Relaxed structures from a DFT study of randomly placed Zr atoms on Al sites in Zr3Al (Pm-3m); 5.8 per 100 lattice sites, or 23% of the Al sites

They can include metastable forms, forms that only their symmetry keeps from distorting, and reference structures, such as a clean host or a free molecule. Many lattices were held, and may come from another functional. Learned potentials proposed many of the starting structures, and made any amorphous part.

A periodic cell (40 Al and 168 Zr atoms), relaxed in PBEsol with the lattice free:
208
Lattice="-0.0064 -13.0868 -8.7408 -0.0008 -8.725 13.112 -17.4761 -0.0065 -0.0032" pbc="T T T"
Al -4.358 -13.074 -8.71
Al -0.007 -13.092 -8.729
Zr -15.305 -13.081 -6.562
Zr -6.574 -13.107 -6.564
Zr -2.155 -13.069 -6.572
Zr -8.763 -10.979 -6.577
Zr -10.932 -13.114 -6.549
Zr -17.458 -10.913 -6.542
Zr -13.141 -10.914 -6.55
Zr -4.358 -10.887 -6.546
Zr -8.769 -8.586 -4.487
Zr -15.302 -15.256 -4.381
Zr -10.919 -15.268 -4.381
Zr -6.598 -15.317 -4.361
Zr -2.158 -15.292 -4.365
Al -13.12 -13.098 -4.392
Al -8.733 -13.079 -4.376
Al -0.021 -13.075 -4.371
Zr -15.303 -10.911 -4.386
Zr -10.969 -10.917 -4.39
Zr -6.56 -10.881 -4.363
Zr -2.141 -10.875 -4.355
Al -17.47 -8.73 -4.37
Al -13.13 -8.735 -4.354
Zr -11.036 -6.555 -4.37
Zr -4.361 -13.099 -4.343
Al -4.343 -8.746 -4.343
Zr -2.163 -6.551 -4.344
Zr -6.465 -6.533 -4.346
Zr -15.296 -17.417 -2.211
Zr -10.967 -17.43 -2.209
Zr -17.463 -15.268 -2.224
Zr -4.365 -15.306 -2.157
Zr -13.127 -15.249 -2.2
Zr -8.765 -15.24 -2.221
Zr -15.307 -13.1 -2.201
Zr -10.941 -13.088 -2.208
Zr -6.593 -13.079 -2.178
Zr -2.137 -13.087 -2.153
Zr -13.135 -10.951 -2.242
Zr -17.469 -10.913 -2.194
Zr -8.758 -10.905 -2.183
Zr -15.337 -8.742 -2.219
Zr -10.938 -8.743 -2.19
Zr -6.533 -8.726 -2.159
Zr -2.162 -8.726 -2.172
Zr -17.473 -6.598 -2.191
Zr -13.135 -6.543 -2.195
Zr -4.347 -6.549 -2.161
Zr -15.286 -4.39 -2.18
Zr -2.199 -4.378 -2.194
Zr -4.351 -10.873 -2.149
Zr -8.741 -6.564 -2.081
Zr -10.962 -4.356 -2.144
Zr -6.499 -4.349 -2.127
Al -4.356 -13.077 -0.051
Al -4.359 -17.466 -0.028
Al -17.477 -17.445 -0.036
Al -13.107 -17.438 -0.015
Zr -15.293 -15.266 -0.024
Zr -2.152 -15.266 -0.04
Zr -10.99 -15.219 -0.013
Zr -6.555 -15.25 -0.04
Al -17.47 -13.102 -0.021
Al -13.135 -13.062 -0.016
Al -8.758 -13.096 -0.025
Zr -15.348 -10.957 -0.008
Zr -10.917 -10.939 -0.013
Zr -6.549 -10.895 -0.023
Zr -2.16 -10.899 -0.007
Zr -13.14 -8.771 0.004
Al -17.458 -8.727 0.01
Al -8.757 -8.737 0.01
Al -4.358 -8.723 -0.001
Zr -15.305 -6.56 0.031
Zr -2.206 -6.595 0.02
Zr -10.911 -6.526 0.018
Zr -6.535 -6.54 0.016
Al -13.137 -4.394 0.024
Al -4.329 -4.367 0.014
Zr -0.027 -4.373 0.038
Al -8.731 -4.347 -0.004
Zr -15.271 -2.162 0.033
Zr -10.935 -2.196 0.031
Zr -6.532 -2.185 0.013
Zr -2.202 -2.145 0.02
Al -13.11 -0.009 0.003
Al -8.744 -0.029 0.006
Zr -8.79 -17.446 0.128
Zr -4.339 -15.264 2.046
Zr -6.496 -17.458 2.103
Zr -2.142 -17.448 2.137
Zr -6.55 -13.054 2.119
Zr -2.142 -13.085 2.119
Zr -8.74 -10.936 2.131
Zr -4.349 -10.891 2.133
Zr -6.515 -8.73 2.148
Zr -8.729 -6.51 2.139
Zr -8.765 -19.74 2.2
Zr -17.475 -19.598 2.199
Zr -13.134 -19.608 2.217
Zr -4.34 -19.634 2.159
Zr -15.296 -17.427 2.176
Zr -11.032 -17.439 2.217
Zr -17.457 -15.277 2.163
Zr -13.159 -15.254 2.168
Zr -8.767 -15.169 2.197
Zr -15.321 -13.106 2.166
Zr -10.968 -13.085 2.16
Zr -13.142 -10.946 2.213
Zr -0.005 -10.908 2.178
Zr -15.337 -8.745 2.233
Zr -10.932 -8.733 2.179
Zr -2.183 -8.735 2.19
Zr -0.008 -6.583 2.226
Zr -13.114 -6.527 2.225
Zr -4.368 -6.55 2.188
Zr -15.257 -4.36 2.224
Zr -6.54 -4.367 2.196
Zr -2.226 -4.372 2.229
Zr -10.93 -4.348 2.196
Zr -13.105 -2.186 2.19
Zr -8.735 -2.194 2.197
Zr -4.368 -2.219 2.168
Zr -17.474 -2.143 2.23
Zr -8.656 -17.473 4.323
Zr -6.614 -15.16 4.345
Zr -4.301 -13.228 4.347
Zr -2.149 -10.894 4.348
Al -17.471 -4.362 4.326
Zr -10.973 -19.668 4.383
Zr -6.547 -19.719 4.36
Zr -15.307 -19.624 4.392
Zr -2.157 -19.624 4.379
Al -17.478 -17.466 4.37
Al -13.15 -17.442 4.371
Zr -4.438 -17.297 4.353
Zr -15.337 -15.271 4.361
Zr -2.066 -15.293 4.357
Zr -10.981 -15.24 4.356
Al -13.155 -13.104 4.357
Al -0.021 -13.089 4.359
Al -8.759 -13.016 4.357
Zr -15.32 -10.938 4.356
Zr -10.973 -10.934 4.356
Zr -6.522 -10.931 4.358
Al -4.381 -8.751 4.364
Al -13.097 -8.733 4.351
Zr -8.713 -8.727 4.36
Al -0.019 -8.73 4.379
Zr -15.298 -6.537 4.362
Zr -10.941 -6.525 4.364
Zr -6.513 -6.517 4.375
Zr -2.193 -6.549 4.365
Al -8.745 -4.394 4.395
Al -13.108 -4.345 4.368
Al -4.367 -4.349 4.381
Zr -8.745 -15.195 6.441
Zr -15.31 -8.722 6.436
Zr -11.031 -17.451 6.511
Zr -13.169 -15.269 6.548
Zr -10.978 -13.085 6.54
Zr -13.14 -10.939 6.521
Zr -0.014 -10.935 6.527
Zr -2.193 -8.726 6.52
Zr -13.109 -6.514 6.519
Zr -0.008 -6.494 6.496
Zr -6.537 -4.384 6.541
Zr -2.17 -4.361 6.528
Zr -15.296 -17.453 6.559
Zr -6.496 -17.457 6.605
Zr -2.146 -17.457 6.595
Zr -17.46 -15.285 6.558
Zr -4.329 -15.27 6.649
Zr -15.323 -13.118 6.551
Zr -6.529 -13.056 6.568
Zr -2.128 -13.094 6.599
Zr -8.743 -10.928 6.577
Zr -4.329 -10.903 6.58
Zr -10.955 -8.743 6.564
Zr -6.508 -8.742 6.586
Zr -8.753 -6.551 6.588
Zr -4.346 -6.554 6.551
Zr -15.303 -15.281 8.732
Al -13.124 -13.084 8.742
Zr -15.323 -11.018 8.748
Zr -10.947 -10.925 8.748
Al -8.758 -8.764 8.733
Zr -17.313 -8.71 8.719
Zr -13.309 -8.734 8.736
Zr -10.953 -6.554 8.742
Zr -6.521 -6.59 8.738
Zr -2.176 -6.521 8.716
Zr -15.295 -6.425 8.715
Zr -8.74 -13.218 8.778
Al -4.349 -13.082 8.756
Al -0.005 -13.099 8.782
Zr -6.514 -10.904 8.771
Zr -2.169 -10.931 8.762
Al -4.311 -8.733 8.757
Zr -6.534 -8.761 10.935
Zr -13.115 -10.949 10.972
Zr -8.742 -10.89 10.97
Zr -4.344 -10.909 10.952
Zr -0.011 -10.905 10.955
Zr -10.932 -8.758 10.956
Zr -15.309 -8.724 11.031
Zr -2.171 -8.708 10.963

A periodic cell (40 Al and 168 Zr atoms), relaxed in PBEsol with the lattice free:
208
Lattice="-13.1319 -8.7676 -4.3486 -8.7528 4.3792 13.0495 -4.3735 13.1476 -8.7011" pbc="T T T"
Zr -15.337 4.374 -10.852
Zr -13.091 6.6 -10.855
Zr -15.31 -2.165 -8.685
Zr -15.316 2.206 -8.7
Al -17.515 4.401 -8.694
Al -13.106 4.374 -8.739
Zr -15.293 6.555 -8.691
Zr -10.926 6.596 -8.72
Al -13.094 8.761 -8.662
Al -8.747 8.793 -8.714
Zr -6.562 10.976 -8.696
Zr -17.519 2.268 -6.559
Zr -13.11 6.528 -6.555
Zr -10.881 8.781 -6.553
Zr -13.137 -2.164 -6.519
Zr -15.3 0.04 -6.546
Zr -10.956 -0.023 -6.527
Zr -13.128 2.195 -6.532
Zr -19.72 4.398 -6.525
Zr -15.307 4.374 -6.532
Zr -10.991 4.366 -6.534
Zr -17.525 6.544 -6.514
Zr -8.741 6.671 -6.526
Zr -15.318 8.732 -6.535
Zr -6.568 8.845 -6.527
Zr -8.748 10.977 -6.524
Zr -4.384 10.986 -6.523
Zr -6.582 13.136 -6.523
Zr -8.658 4.357 -4.454
Zr -15.354 -2.165 -4.363
Zr -10.907 -2.171 -4.351
Zr -17.547 0.063 -4.352
Zr -4.431 4.376 -4.447
Zr -15.35 6.505 -4.354
Al -17.493 8.724 -4.355
Zr -6.573 10.993 -4.352
Al -8.753 13.16 -4.352
Al -13.122 -8.758 -4.344
Al -13.152 0.022 -4.345
Al -8.752 -0.033 -4.347
Zr -6.551 2.062 -4.344
Zr -19.751 2.249 -4.341
Zr -15.3 2.243 -4.341
Zr -10.954 2.156 -4.34
Al -17.526 4.364 -4.344
Al -13.11 4.387 -4.347
Zr -19.712 6.552 -4.348
Zr -10.918 6.554 -4.345
Zr -6.56 6.68 -4.345
Zr -13.117 8.721 -4.33
Al -8.774 8.798 -4.347
Al -4.376 8.817 -4.318
Zr -15.296 10.931 -4.343
Zr -10.891 11.002 -4.342
Zr -13.141 -4.386 -4.2
Zr -13.148 -6.673 -2.166
Zr -15.452 -4.392 -2.18
Zr -10.835 -4.384 -2.169
Zr -17.568 -2.206 -2.156
Zr -8.704 -2.19 -2.173
Zr -13.153 -2.092 -2.226
Zr -15.336 0.021 -2.162
Zr -10.907 0 -2.175
Zr -6.552 -0.035 -2.177
Zr -8.736 2.144 -2.165
Zr -4.373 2.145 -2.16
Zr -13.125 2.201 -2.172
Zr -19.72 4.382 -2.161
Zr -15.322 4.377 -2.17
Zr -10.944 4.367 -2.159
Zr -2.209 4.377 -2.153
Zr -21.879 6.537 -2.195
Zr -17.514 6.542 -2.176
Zr -8.753 6.593 -2.171
Zr -4.385 6.582 -2.183
Zr -19.646 8.744 -2.204
Zr -6.606 8.811 -2.204
Zr -17.507 10.933 -2.194
Zr -13.113 10.948 -2.179
Zr -8.746 10.981 -2.168
Zr -10.899 13.162 -2.208
Zr -17.542 2.235 -2.138
Zr -6.558 4.366 -2.129
Zr -13.119 6.515 -2.137
Zr -15.351 8.724 -2.142
Zr -10.897 8.756 -2.136
Zr -13.156 -4.298 -0.16
Zr -15.373 -6.598 0.008
Al -17.544 -4.395 0.016
Zr -15.443 -2.196 0.013
Zr -10.836 -2.194 0.005
Zr -6.55 -2.181 0.001
Al -17.561 0.005 -0.029
Al -8.72 0.002 -0.002
Al -4.385 -0.011 0.002
Zr -2.232 2.145 -0.006
Zr -19.725 2.191 0.017
Zr -15.364 2.201 -0.007
Zr -10.892 2.195 -0.007
Zr -6.557 2.181 -0.001
Al -21.887 4.4 0.018
Al -17.521 4.368 0.005
Al -13.123 4.361 -0.008
Al -8.742 4.373 -0.025
Al -4.391 4.391 -0.024
Zr -19.661 6.527 0.007
Zr -24.101 6.552 0.014
Zr -15.329 6.551 -0.002
Zr -10.916 6.568 0.007
Zr -6.603 6.556 -0.007
Zr -21.854 8.748 -0.005
Al -17.524 8.745 0.012
Al -13.117 8.754 -0.015
Al -8.723 8.77 0.006
Zr -15.327 10.938 -0.013
Zr -10.905 10.927 0.004
Zr -19.649 10.984 -0.012
Zr -13.117 13.173 -0.004
Al -8.789 13.156 0.003
Zr -10.909 15.385 0.006
Zr -13.132 -0.103 0.189
Zr -13.12 2.285 2.149
Zr -13.109 6.517 2.141
Zr -15.302 8.742 2.108
Zr -10.907 8.749 2.144
Zr -17.502 10.985 2.149
Zr -15.374 -4.413 2.2
Zr -13.132 -2.307 2.234
Zr -17.572 -2.203 2.191
Zr -8.706 -2.167 2.167
Zr -19.73 -0.002 2.18
Zr -15.456 0.005 2.164
Zr -10.817 0.008 2.189
Zr -6.558 0.011 2.187
Zr -21.89 2.193 2.192
Zr -17.56 2.18 2.169
Zr -8.709 2.191 2.176
Zr -4.41 2.186 2.17
Zr -24.072 4.406 2.186
Zr -19.715 4.351 2.179
Zr -15.332 4.357 2.16
Zr -10.905 4.38 2.156
Zr -6.562 4.373 2.156
Zr -21.876 6.533 2.211
Zr -17.509 6.525 2.16
Zr -8.741 6.568 2.177
Zr -19.658 8.75 2.179
Zr -6.639 8.782 2.221
Zr -13.115 10.941 2.177
Zr -8.762 10.969 2.188
Zr -15.343 13.176 2.19
Zr -10.912 13.154 2.212
Zr -13.131 15.391 2.211
Zr -13.146 0.018 4.173
Zr -15.367 -2.215 4.35
Al -17.533 0 4.349
Zr -15.364 2.201 4.334
Zr -10.892 2.227 4.343
Zr -6.558 2.195 4.345
Al -17.53 4.348 4.335
Al -13.11 4.345 4.331
Al -8.726 4.385 4.337
Zr -19.709 6.533 4.343
Zr -15.301 6.455 4.324
Zr -10.904 6.532 4.329
Zr -15.299 11.051 4.333
Al -13.126 13.178 4.321
Al -17.512 -4.383 4.395
Zr -19.715 -2.197 4.355
Al -21.903 -0.009 4.4
Al -8.728 -0.008 4.38
Zr -19.716 2.174 4.354
Al -21.887 4.379 4.357
Zr -6.59 6.578 4.361
Zr -13.171 8.749 4.43
Zr -17.399 8.751 4.446
Al -8.781 8.768 4.357
Zr -10.929 10.986 4.353
Zr -19.727 -4.376 6.511
Zr -21.892 -2.231 6.524
Zr -17.506 -2.153 6.503
Zr -19.675 -0.001 6.521
Zr -15.346 0.017 6.525
Zr -10.934 0.007 6.488
Zr -17.518 2.172 6.516
Zr -13.12 2.21 6.523
Zr -8.731 2.233 6.487
Zr -4.392 2.199 6.541
Zr -15.317 4.311 6.514
Zr -10.915 4.374 6.515
Zr -6.568 4.391 6.543
Zr -17.514 6.447 6.52
Zr -13.095 6.44 6.511
Zr -8.74 6.566 6.534
Zr -15.281 8.734 6.523
Zr -10.868 8.754 6.53
Zr -13.113 11.081 6.529
Zr -19.688 -2.196 8.699
Al -17.491 -0.011 8.697
Al -13.102 0.009 8.655
Zr -15.294 2.176 8.688
Zr -10.963 2.219 8.685
Al -13.113 4.354 8.7
Al -8.752 4.36 8.699
Zr -10.915 6.53 8.713
Zr -15.297 0.027 10.869
Zr -13.13 2.193 10.86
Zr -10.938 4.36 10.879

A periodic cell (40 Al and 168 Zr atoms), relaxed in PBEsol with the lattice free:
208
Lattice="-4.3851 13.0889 -0.0001 0.0009 0.0006 -17.4002 -17.5399 -4.3627 0.0013" pbc="T T T"
Zr -10.839 -2.214 -17.395
Zr -13.149 -0.096 -17.382
Al -8.716 -0.005 -17.391
Al -0.068 -0.004 -17.395
Zr -6.509 2.147 -17.392
Zr -2.235 2.174 -17.394
Al -13.093 8.732 -17.395
Zr -10.923 10.899 -17.39
Zr -8.732 4.352 -17.256
Zr -15.461 -0.013 -15.316
Zr -8.738 6.63 -15.274
Zr -13.154 -2.28 -15.185
Zr -17.609 -2.226 -15.219
Zr -10.887 -0.025 -15.227
Zr -6.548 -0.023 -15.215
Zr -2.215 -0.025 -15.21
Zr -8.732 2.087 -15.189
Zr -17.59 2.22 -15.244
Zr -13.16 2.246 -15.246
Zr -4.36 2.156 -15.21
Zr -19.76 4.404 -15.199
Zr -15.353 4.403 -15.22
Zr -11.032 4.359 -15.217
Zr -6.443 4.356 -15.2
Zr -2.225 4.367 -15.241
Zr -13.161 6.554 -15.217
Zr -4.358 6.573 -15.21
Zr -19.779 8.698 -15.194
Zr -15.314 8.717 -15.192
Zr -10.963 8.74 -15.22
Zr -6.545 8.754 -15.23
Zr -13.114 10.906 -15.193
Zr -8.765 10.91 -15.235
Zr -4.41 10.912 -15.202
Zr -17.545 6.573 -15.145
Zr -8.75 4.476 -13.175
Zr -13.302 0.001 -13.143
Zr -15.358 -2.279 -13.025
Zr -10.948 -2.217 -13.021
Zr -17.452 0.013 -13.011
Al -8.771 -0.003 -13.022
Al -4.384 -0.042 -13.025
Al -0.017 -0.004 -13.023
Zr -6.517 2.15 -13.024
Zr -2.225 2.134 -13.023
Zr -19.747 2.234 -13.027
Zr -10.973 2.172 -13.024
Zr -15.381 2.28 -13.043
Al -17.555 4.384 -13.037
Al -13.168 4.362 -13.036
Al -4.328 4.358 -13.027
Zr -15.347 6.546 -13.017
Zr -6.459 6.545 -13.017
Zr -19.738 6.557 -13.009
Zr -11.053 6.552 -13.019
Zr -8.765 8.631 -12.996
Al -17.536 8.715 -13.013
Al -13.152 8.728 -13.026
Al -4.383 8.752 -13.026
Zr -10.983 10.923 -13.015
Zr -6.552 10.932 -13.016
Zr -10.957 -0.004 -10.85
Zr -6.57 -0.003 -10.853
Zr -8.758 2.164 -10.873
Zr -4.374 2.165 -10.854
Zr -6.526 4.347 -10.862
Zr -10.986 4.351 -10.855
Zr -13.173 6.542 -10.852
Zr -4.358 6.558 -10.855
Zr -13.16 10.903 -10.866
Zr -4.38 10.914 -10.855
Zr -17.558 -2.215 -10.833
Zr -13.143 -2.215 -10.831
Zr -15.338 0.003 -10.777
Zr -2.197 -0.01 -10.848
Zr -17.556 2.239 -10.809
Zr -13.165 2.211 -10.84
Zr -19.73 4.391 -10.843
Zr -15.36 4.391 -10.847
Zr -2.215 4.371 -10.832
Zr -8.759 6.517 -10.792
Zr -17.538 6.551 -10.843
Zr -19.739 8.708 -10.841
Zr -15.337 8.711 -10.84
Zr -11.002 8.73 -10.823
Zr -6.536 8.736 -10.828
Zr -8.771 10.938 -10.816
Zr -15.354 -2.181 -8.692
Zr -10.947 -2.188 -8.7
Al -17.552 0.008 -8.709
Al -13.142 0.008 -8.689
Al -8.765 -0.001 -8.715
Al -4.391 0.005 -8.68
Al -0.01 -0.001 -8.7
Zr -15.347 2.198 -8.679
Zr -10.951 2.186 -8.699
Zr -6.572 2.186 -8.716
Zr -2.206 2.19 -8.705
Al -8.76 4.342 -8.721
Al -17.538 4.373 -8.66
Al -13.148 4.362 -8.691
Al -4.388 4.375 -8.708
Zr -19.737 6.544 -8.692
Zr -15.338 6.546 -8.685
Zr -10.954 6.528 -8.694
Zr -6.574 6.533 -8.702
Zr -2.198 6.56 -8.689
Al -17.541 8.729 -8.68
Al -13.144 8.719 -8.692
Al -8.766 8.712 -8.727
Al -4.39 8.727 -8.696
Zr -10.957 10.899 -8.706
Zr -6.587 10.9 -8.703
Zr -13.152 -2.175 -6.589
Zr -15.373 0.009 -6.551
Zr -6.604 0.005 -6.584
Zr -2.182 0.006 -6.588
Zr -4.399 2.229 -6.578
Zr -2.217 4.379 -6.553
Zr -8.761 6.535 -6.551
Zr -17.547 6.559 -6.576
Zr -19.79 8.734 -6.554
Zr -15.297 8.727 -6.56
Zr -10.931 8.7 -6.554
Zr -6.596 8.698 -6.55
Zr -8.77 10.859 -6.592
Zr -17.571 -2.159 -6.546
Zr -10.906 0.003 -6.549
Zr -17.555 2.166 -6.546
Zr -13.126 2.202 -6.543
Zr -8.754 2.183 -6.541
Zr -19.782 4.366 -6.55
Zr -15.309 4.361 -6.53
Zr -10.935 4.357 -6.528
Zr -6.58 4.374 -6.539
Zr -13.109 6.527 -6.534
Zr -4.413 6.538 -6.539
Zr -13.115 10.907 -6.548
Zr -4.427 10.901 -6.549
Zr -15.468 -2.186 -4.366
Zr -10.834 -2.189 -4.377
Al -17.572 0.028 -4.371
Al -8.702 -0.002 -4.366
Zr -4.385 -0.011 -4.385
Al -0.097 0.01 -4.384
Zr -15.346 2.175 -4.368
Zr -10.893 2.183 -4.359
Zr -6.598 2.222 -4.371
Zr -2.195 2.233 -4.385
Al -13.114 4.338 -4.361
Al -4.4 4.355 -4.371
Zr -10.919 6.537 -4.374
Zr -6.592 6.537 -4.373
Zr -2.255 6.527 -4.384
Zr -19.866 6.57 -4.391
Zr -15.239 6.565 -4.382
Al -13.089 8.714 -4.38
Al -8.761 8.732 -4.38
Al -4.425 8.714 -4.381
Zr -10.957 10.868 -4.385
Zr -6.579 10.865 -4.388
Zr -13.136 -0.098 -4.277
Zr -17.555 4.441 -4.279
Al -8.756 4.362 -4.338
Zr -17.552 8.774 -4.34
Zr -17.634 -2.167 -2.192
Zr -13.146 -2.225 -2.168
Zr -15.444 -0.004 -2.154
Zr -10.839 -0.024 -2.17
Zr -6.563 -0.01 -2.15
Zr -2.211 0.002 -2.159
Zr -17.582 2.131 -2.198
Zr -13.136 2.224 -2.163
Zr -8.724 2.152 -2.188
Zr -4.384 2.214 -2.169
Zr -19.857 4.377 -2.2
Zr -15.257 4.374 -2.198
Zr -10.947 4.359 -2.194
Zr -6.543 4.376 -2.199
Zr -2.237 4.376 -2.181
Zr -13.07 6.542 -2.194
Zr -4.413 6.546 -2.199
Zr -17.577 6.619 -2.236
Zr -8.756 6.574 -2.203
Zr -19.899 8.736 -2.203
Zr -15.204 8.73 -2.203
Zr -10.913 8.719 -2.196
Zr -6.594 8.714 -2.196
Zr -13.061 10.896 -2.189
Zr -8.761 10.864 -2.154
Zr -4.476 10.907 -2.199
Zr -17.554 4.503 -0.127
Zr -17.545 8.685 -0.06
Zr -15.473 -2.217 -0.002
Al -17.617 0.014 -0.005
Al -4.379 -0.014 -0.01
Zr -15.391 2.201 0
Zr -10.923 2.162 -0.014
Al -13.132 4.366 -0.008
Al -4.392 4.375 -0.002
Zr -19.857 6.566 -0.01
Zr -15.245 6.582 -0.019
Zr -10.955 6.578 -0.008
Zr -6.54 6.58 -0.01
Zr -2.243 6.554 -0.001
Al -8.753 8.723 0.001
Al -4.408 8.737 -0.001
Zr -6.598 10.9 0.001
